Calculated properties

Task: estimate the r2SCAN+D4 result for SrAl2S2Se2 [Cccm].
Answer: hole eff. mass (directional harmonic avg.) 0.777 mₑ